Simulation summary

an unsupported 3-cation-layer ZrO₂ (211) slab cleaved from the antipolar Pbca phase (indices based on a 10.1 × 5.3 × 5.1 Å unit cell, bare surfaces) was studied in r2SCAN+rVV10 (remark: not checked against measurements; the k-mesh can miss a band edge), where its electron affinity from the bulk CBM, averaged over both surfaces equals 3.08 eV.
Within one-shot HSE06 on r2SCAN+rVV10 orbitals and geometries, an isolated slab with 8 metal-atom layers built from bulk ferroelectric Pca21 Hf₀.₅Zr₀.₅O₂ in the (011) orientation (5 H₂O adsorbed for every 37 Å² of each face, alternately stacked Hf and Zr planes, polar direction parallel to c) (remark: not checked against measurements; some molecules are loosely bound and turn easily; sensitive to the arrangement of H; the k-mesh can miss a band edge) is found to have an electron affinity of the P+ face measured from the bulk EC of 0.08 eV and an electron affinity (EA) based on the bulk conduction band edge, on the face with negative polarisation charge of 2.83 eV.
Within one-shot HSE06 on r2SCAN+rVV10 orbitals and geometries, an isolated slab with 5 metal-atom layers built from bulk ferroelectric Pca21 HfO₂ in the (111) orientation (polar axis: c, cell area: 45 Å², adsorbed H₂O: 4 per face, H⁺ moved from positive to negative face: 1) (remark: not checked against measurements; some molecules are loosely bound and turn easily; sensitive to the arrangement of H; the k-mesh can miss a band edge) is found to have an electron affinity of the P+ face measured from the bulk EC of 0.75 eV and an electron affinity (EA) based on the bulk conduction band edge, on the face with negative polarisation charge of -0.25 eV.